Computed values

Formula  Symmetry  System  Method  Result
Li<sub>2</sub>HgS<sub>2</sub>  C2/m  -  derived from HSE06, and from the study of doping limits (r2SCAN+rVV10, against HSE06's band edges)  energy difference between the n-type and p-type doping limits 1.38 eV
NiCu<sub>4</sub>Ge(01-13) surface  P-3m1  no spin  r2SCAN meta-GGA  surface energy per unit area 1.44 J/m2